Calculations on Zn-site Hg in Cd₂Zn₂S₃Se (space group #38) (1 out of 8) with HSE06 yield a calculated widest gap near the Fermi level of 1.914 eV and a calculated gap between filled and empty levels of 1.914 eV.
Calculations on the (110) surface of NaBH3 (space group P-1) (11.2 Å film) with r²SCAN yield a surface energy of 0.19 J/m2.